Calculated properties

(111) surface of TiN with a full NH overlayer where the next nitrogen layer would lie, S atom (in F4S, which has no bond to the surface; bonded to 4 F) of reacted SF6 (split into F4S (with no bond to the surface) and 2 × F (on Ti)), θ = 1.08 nm⁻²
functional: r²SCAN ΔSCF on r²SCAN+rVV10 geometries
remark: not checked against measurements; an idealized termination; other products may be lower
S 2p3/2 binding-energy shift excluding final-state relaxation, with the pre-adsorption surface work function added (reference: S bonded to 6 F in gas-phase SF6): -5.15 eV